First-principles data

According to r2SCAN+rVV10, P21/c ZrO2 with 3.12% of the cations replaced by Si and 3.12% by Ti (stress-free, one quasi-random Zr30SiTiO64 cell) has a density of 5.689 g/cm³ and an effective polar phonon frequency of 346 cm-1.

At the rev-vdW-DF2 level, an ordered monolayer of the silanetriol C12H25F3O3Si (O-H* + R-Si(OH)3 → O-Si(OH)2R* + H2O, R = 12,12,12-trifluorododecyl) on OH-saturated 4H-SiC(0001), each outermost Si carrying one OH (4.07 molecules per nm², 1 per cell) (remark: this kind of calculation missed its lab check; on the hexagonally stacked one of this polytype's two terraces; the silanes aren't cross-linked) shows a monolayer thickness (from the uncoated surface's top atom to the molecules', not counting H) of 14.5 Å.

According to TASK, an O vacancy near the interface of Si2N2O on Si(001) (1.8 Å into the amorphous Si2N2O from interface 2, at a site bonded to 2 Si) (remark: one site in one model; the defect moves or rebonds away from this site; its rebonding leaves an atom further out short of a bond; the same calculation in HSE06 missed its lab check) has an effective correlation energy U (charge +1) of 1.76 eV.

At the r2SCAN+rVV10//rev-vdW-DF2 level, the reaction Ir(CH2CHCH2)(CO)3* → Ir(CH2CHCH)(CO)3* + H* on Ir(211) precovered with 7.7 NH per nm² (1.82 nm² cell) (remark: the same calculation in rev-vdW-DF2 missed its lab check on clean surfaces' barriers; an adsorbed state may be short-lived; it may split as it lands; the barrier may be far too high, as the path may not begin at the reactant's lowest pose; the barrier may be far too high, as the top wasn't joined to the reactant; no saddle, as the path falls straight to the products; further bonds break past the saddle) shows an energy of the proposed path's top above the adsorbed reactant of 1.08 eV.

At the r2SCAN on r2SCAN+rVV10 geometries level, a C atom (in C2H5Zn; bonded to 3 H and C) of the adsorbed product of the step O-H* + ZnEt2 → O-ZnEt* + C2H6 on surface-hydroxylated bixbyite-structured Y2O3(111) bearing 3.1 bridge-bonded OH per nm² (coverage 0.52 per nm²) (remark: the product may have lower forms) shows a Bader charge of C (ground state) of 0.01 e, a Bader charge of C (with the core hole, counting its charge) of -1.07 e and an adsorbate's gain of Bader electrons with the core hole (which overstates the charge transfer) of 0.13.

According to PBEsol, Mo_i migration in α-quartz GeO2 (path: the lowest for long-range travel along one line, charge +2) (remark: a rival form or path lies close; the supercell may bias an open shell's anisotropy; not checked against measurements) has a slope of the migration barrier with tensile biaxial strain in the (001) plane of 28 meV/%, a slope of the migration barrier with tensile strain under uniaxial stress along [100] (minimum over orientations) of -1 meV/% and a slope of the migration barrier with tensile strain under uniaxial stress along [100] (maximum over orientations) of 15 meV/%.

At the r²SCAN level, a Ga atom (bonded to 5 O; 3.29 Å from the defect) at interstitial H (charge +1; as a hydroxyl; nearest metals Ga at 2.5 Å, In at 2.6 Å, Ga at 2.6 Å, In at 2.7 Å and In at 2.9 Å) in amorphous In-Ga oxide (In:Ga = 1:2) (remark: not checked against measurements; a learned potential made the glass; without the cell's charged background, about 0.2 eV higher per unit of positive charge; with the core hole its sign may differ) shows an initial-state Ga 1s binding-energy shift (relative to its element's mean in the defect-free film) of -0.43 eV and an initial-state Ga 1s binding-energy shift (relative to the same atom without the defect) of 0.06 eV.

At the r²SCAN level, the Sr_Hf–v_O complex in ordered Hf0.5Zr0.5O2 [No. 7] (an ordered alloy, in its lowest form at each charge) (remark: not checked against measurements) shows a relaxation volume (charge -2, Fermi level at the valence band top) of 11.3 Å³, a relaxation volume (charge -2, Fermi level at the conduction band bottom) of 7.1 Å³, a slope of the formation energy with tensile biaxial strain in the (001) plane (charge -2, Fermi level at the valence band top) of -172 meV/% and a slope of the formation energy with tensile strain under uniaxial stress along [100] (charge -2, Fermi level at the valence band top) of -13 meV/%.